First-principles data

r2SCAN+rVV10 gives YIrSn (P-62m) an average volume per atom of 20.8 Å3/atom. r2SCAN gives YMnIn (Amm2, no. 38) an average volume per atom of 23.7 Å3/atom.